Crystal & Method & Remark & Em(P_Ir–V_Ir) along [1-10] [eV] & Em(P_Ir–V_Ir) along [11-4] [eV] & Barrier to phosphorus migration by an interstitial or interstitialcy mechanism along [1-10] [eV] & Barrier to phosphorus migration by an interstitial or interstitialcy mechanism along [11-4] [eV] \\
\hline
P grain boundary diffusion along the Σ9 (221)[1-10] symmetric tilt boundary in fcc Ir & DFT-r2SCAN & this method missed its lab check & 1.52 & 1.66 & 0.83 & 4.01 \\